Simulation summary

| Crystal | Symmetry | expt. | Method | Result |
|---|---|---|---|---|
| wurtzite LiF | - | LiF (NaCl structure, Fm-3m): cohesive energy 4.26 eV per atom; LiF (rock salt, Fm-3m): density 2.639 g/cm³ (X-ray) | r2SCAN | density ρ 2.19 g/cm^3; atomisation energy per atom 4.37 eV per atom |
| In4AsP3 | No. 38 | - | r2SCAN+rVV10 | density ρ 4.98 g/cm^3; signed distance to the hull of all other phases (positive above) 4 meV/atom; atomisation energy per atom 3.39 eV per atom |
| OF7P | No. 31 | - | r2SCAN+rVV10 | density ρ 2.51 g/cm^3; signed distance to the hull of all other phases (positive above) 34 meV/atom; atomisation energy per atom 3.29 eV per atom |
| TiO2 | Pmmn | TiO2 (phase not stated): cohesive energy 1916 kJ/mol (atomization enthalpy from thermochemical formation enthalpies); TiO2 (rutile, P42/mnm): density 4260 kg/m³ (298 K) | r2SCAN | density ρ 3.86 g/cm^3; signed distance to the hull of all other phases (positive above) 65 meV/atom; atomisation energy per atom 6.72 eV per atom |
| K6AlO3 | P-1 | - | PBEsol | density ρ 1.36 g/cm^3; signed distance to the hull of all other phases (positive above) 41 meV/atom; DOS at the Fermi level 0.30 per eV per atom |
| HfZnN2 | No. 166 | - | r2SCAN | density ρ 8.19 g/cm^3; signed distance to the hull of all other phases (positive above) 102 meV/atom; atomisation energy per atom 5.44 eV per atom |
| AgCuZnAlSe4 | I-4 | - | r2SCAN+rVV10 | density ρ 5.30 g/cm^3; signed distance to the hull of all other phases (positive above) 49 meV/atom; atomisation energy per atom 3.50 eV per atom; DOS at the Fermi level 0.82 per eV per atom |
| LuCu6Ta7O22 | C2 | - | r2SCAN+U | density ρ 8.34 g/cm^3; signed distance to the hull of all other phases (positive above) 33 meV/atom |
| orthorhombic PdSe2 | - | density 6.77 g/cm³ (distorted pyrite-type orthorhombic) | r2SCAN+rVV10 | density ρ 6.67 g/cm^3; signed distance to the hull of all other phases (positive above) 8 meV/atom; atomisation energy per atom 3.58 eV per atom |
| Au3CuH | No. 129 | - | r2SCAN | density ρ 15.99 g/cm^3; DOS at the Fermi level 0.217 per eV per atom |
| Zn2AsP | Pca21 | - | r2SCAN+rVV10 | density ρ 5.45 g/cm^3; atomisation energy per atom 2.71 eV per atom |
| TiPdSb | F-43m | - | r2SCAN | density ρ 7.60 g/cm^3; signed distance to the hull of all other phases (positive above) 82 meV/atom; atomisation energy per atom 4.34 eV per atom; DOS at the Fermi level 0.74 per eV per atom |
| Al4ThC4 | No. 87 | - | r2SCAN | density ρ 5.72 g/cm^3; signed distance to the hull of all other phases (positive above) -28 meV/atom; atomisation energy per atom 5.97 eV per atom |
| Cr3GeB4 | Pmmm | - | PBEsol | density ρ 6.61 g/cm^3; signed distance to the hull of all other phases (positive above) 145 meV/atom; DOS at the Fermi level 0.53 per eV per atom |
| wolframite-type NbScO4 | - | - | r2SCAN | density ρ 4.80 g/cm^3; atomisation energy per atom 7.00 eV per atom |
| Hf2Te3 | No. 148 | - | r2SCAN+rVV10 | density ρ 8.91 g/cm^3; signed distance to the hull of all other phases (positive above) 11 meV/atom; atomisation energy per atom 5.08 eV per atom; DOS at the Fermi level 0.37 per eV per atom |
| Na5Ge2Se5 | No. 2 | - | r2SCAN+rVV10 | density ρ 3.67 g/cm^3; signed distance to the hull of all other phases (positive above) 22 meV/atom; atomisation energy per atom 3.24 eV per atom |
| CdNaSb | No. 61 | - | r2SCAN | density ρ 5.34 g/cm^3; atomisation energy per atom 2.01 eV per atom |
| L10 NiFe | No. 123 | NiFe (tetrataenite, P4/mmm): density 8.275 g/cm³ (calculated from cell) | r2SCAN | density ρ 8.50 g/cm^3; signed distance to the hull of all other phases (positive above) -9 meV/atom; DOS at the Fermi level 0.61 per eV per atom |
| Cr6HfGe5As | No. 6 | - | r2SCAN | density ρ 7.90 g/cm^3; signed distance to the hull of all other phases (positive above) 70 meV/atom; atomisation energy per atom 3.93 eV per atom; DOS at the Fermi level 0.55 per eV per atom |
| CoSiSe | No. 14 | - | r2SCAN+rVV10 | density ρ 6.22 g/cm^3; signed distance to the hull of all other phases (positive above) 138 meV/atom; atomisation energy per atom 4.50 eV per atom |
| TiNb | Pnma | - | r2SCAN+D4 | density ρ 6.69 g/cm^3; signed distance to the hull of all other phases (positive above) 52 meV/atom; DOS at the Fermi level 1.42 per eV per atom |
| ZrTeSe2 | Pm | - | r2SCAN+rVV10 | density ρ 6.02 g/cm^3; signed distance to the hull of all other phases (positive above) 48 meV/atom; atomisation energy per atom 4.60 eV per atom |
| Li5Al10Nb3V2N20 | P21 | - | r2SCAN | density ρ 3.63 g/cm^3; signed distance to the hull of all other phases (positive above) 36 meV/atom; atomisation energy per atom 5.53 eV per atom |